ordered Sb2Se0.5Te2.5, neutral Te vacancy (V_Te) (site 1 of 3) in a sheet, 20-atom supercell, referenced to the pure elements by r²SCAN+D4 (remark: doubtful: it includes the strain energy of another functional's geometry) -> defect formation enthalpy ΔHf 1.63 eV
spinel Co3O4, neutral N interstitial (N_i), cobalt-rich, 28 atoms/cell by MS2 (remark: doubtful: it includes the strain energy of another functional's geometry) -> defect formation enthalpy ΔHf 4.39 eV
HfNI, neutral Hf vacancy in a sheet, under -2% of biaxial strain in its plane, 24-atom cell, from the pure elements by PET-OMat-S (machine-learned potential) -> defect formation enthalpy ΔHf 8.72 eV
Al2 Cu1 (Pmmm), neutral Cu on the Al site (Cu_Al) (next to 8 Al and 4 Cu), aluminum-rich, 36 atoms/cell by PBEsol -> defect formation enthalpy ΔHf -0.02 eV
Ti4PdPt3Ge4 (P-43m), neutral Pt vacancy, 24-atom cell, from the pure elements by LDA (remark: doubtful: it includes the strain energy of another functional's geometry) -> defect formation enthalpy ΔHf 3.74 eV
C1 Ge3 Si4 (P-43m), neutral Ge on the C site (Ge_C), 64-atom supercell, referenced to the pure elements by PET-OMat-S (machine-learned potential) -> defect formation enthalpy ΔHf -1.41 eV
ordered Al0.25Ga0.75P (P-43m), neutral P vacancy (V_P), 32-atom supercell, referenced to the pure elements by PBE (remark: doubtful: it includes the strain energy of another functional's geometry) -> defect formation enthalpy ΔHf 3.33 eV
ordered Sn0.0625Ge0.0625Si0.875 (P-42m), neutral Si vacancy (V_Si) (site 5 of 5), 32-atom supercell, referenced to the pure elements by PBEsol -> defect formation enthalpy ΔHf 3.10 eV
Ag1 Bi1 K2 (Cmcm), neutral Ag on the Bi site (Ag_Bi), 32-atom supercell, referenced to the pure elements by PBE (remark: doubtful: the k-mesh, or the interpolation on it, may be too coarse) -> defect formation enthalpy ΔHf 1.84 eV
H4CdZnO4 (P2/m), neutral H vacancy (site 2 of 2), 30-atom cell, from the pure elements by r²SCAN+D3(BJ) -> defect formation enthalpy ΔHf 2.65 eV
Si3GeO8 (C2), neutral Si vacancy (site 2 of 2), 24-atom cell, from the pure elements by RPBE (remark: doubtful: it includes the strain energy of another functional's geometry) -> defect formation enthalpy ΔHf 14.86 eV
C1 Hf1 N2 Ti2 (I4/mmm), neutral Hf on the Ti site (Hf_Ti), 30-atom supercell, referenced to the pure elements by r2SCAN -> defect formation enthalpy ΔHf -0.19 eV
As1 B2 In1 P2 (I-4m2), neutral B on the P site (B_P), 30-atom supercell, referenced to the pure elements by PBEsol -> defect formation enthalpy ΔHf 0.69 eV
LaIrIn5 (P4/mmm), neutral Ir-on-In antisite (11-fold site), 28-atom cell, from the pure elements by PBE -> defect formation enthalpy ΔHf 1.52 eV
ordered Sc0.75Al0.25N (I4/mmm), neutral Sc on the Al site (Sc_Al), 32-atom supercell, referenced to the pure elements by MACE-MPA-0 (machine-learned potential) -> defect formation enthalpy ΔHf -2.07 eV
Ru4GeSi3 (R3), neutral Ru vacancy (next to 1 Ge, 6 Ru and 6 Si), 32-atom cell, from the pure elements by r2SCAN -> defect formation enthalpy ΔHf 1.64 eV
ordered MoS1.25Se0.75 (P3m1), neutral Se vacancy (V_Se) (site 1 of 3), 36-atom supercell, referenced to the pure elements by PBE+D3(BJ) -> defect formation enthalpy ΔHf 2.74 eV
FeB-type HfSi (Pnma), neutral Hf vacancy, 32-atom cell, Hf-rich by PBE -> defect formation enthalpy ΔHf 3.45 eV
O14 Os3 Sn15 (Cm), neutral O vacancy (V_O) (site 6 of 10), 32-atom supercell, referenced to the pure elements by PBEsol -> defect formation enthalpy ΔHf 3.54 eV
Ge2 Ta1 (P3212), neutral H interstitial (H_i), germanium-rich, 27 atoms/cell by LDA (remark: doubtful: it includes the strain energy of another functional's geometry) -> defect formation enthalpy ΔHf 0.57 eV
Na6PBi (P-6m2), neutral Na vacancy (3-fold site), 24-atom cell, from the pure elements by AM05 (remark: doubtful: it includes the strain energy of another functional's geometry) -> defect formation enthalpy ΔHf 1.05 eV
O4 Sc1 Ta1 (Cmmm), neutral Sc vacancy (V_Sc), biaxial ε∥ = -3% on (100) ≡ {110}_tet, 24 atoms/cell, μi from the pure elements by SevenNet-0 (machine-learned potential) -> defect formation enthalpy ΔHf 12.15 eV
HfPtSi (Pnma), neutral Pt-on-Si antisite, 24-atom cell, from the pure elements by PET-MAD-S 1.6+D3(BJ) (machine-learned potential) -> defect formation enthalpy ΔHf 0.71 eV
α-BiFeO3, neutral Fe vacancy (V_Fe), 30-atom supercell, referenced to the pure elements by PBEsol (remark: doubtful: it includes the strain energy of another functional's geometry) -> defect formation enthalpy ΔHf 2.89 eV
ordered Al0.75In0.25 (I4/mmm), neutral In on the Al site (In_Al) (site 1 of 2), indium-rich, 36 atoms/cell by PBEsol (remark: doubtful: it includes the strain energy of another functional's geometry) -> defect formation enthalpy ΔHf 0.22 eV
ordered YSc0.5Al0.5N2 (P2/m), neutral Y vacancy (V_Y) (site 1 of 2), 32-atom supercell, referenced to the pure elements by PBE -> defect formation enthalpy ΔHf 8.13 eV
vacancy-ordered double perovskite Cs2SnCl6, neutral Cl vacancy (V_Cl), 36-atom supercell, referenced to the pure elements by SevenNet-0+D3(BJ) (machine-learned potential) -> defect formation enthalpy ΔHf 1.72 eV
ordered In0.5Ga0.5N (P3m1), neutral In vacancy (V_In) (site 2 of 3), 36-atom supercell, referenced to the pure elements by PET-OMat-S (machine-learned potential) -> defect formation enthalpy ΔHf 5.75 eV
ordered Hf0.5Ti0.5SnS4 (P3m1), neutral S vacancy (V_S) (site 2 of 8), 36-atom supercell, referenced to the pure elements by LDA (remark: doubtful: it includes the strain energy of another functional's geometry) -> defect formation enthalpy ΔHf 1.72 eV
ordered IrSi0.25Ge0.75 (R3), neutral Si on the Ge site (Si_Ge), 32-atom supercell, referenced to the pure elements by PET-MAD-S 1.6 (machine-learned potential) -> defect formation enthalpy ΔHf -0.91 eV
Ti4BNS2 (P-3m1), neutral Ti vacancy (6-fold site), 32-atom cell, from the pure elements by PBEsol -> defect formation enthalpy ΔHf 5.61 eV
Cd1 Mg3 O6 Zn2 (P3m1), neutral Mg vacancy (V_Mg) (site 2 of 3), 36-atom supercell, referenced to the pure elements by PBE -> defect formation enthalpy ΔHf 8.34 eV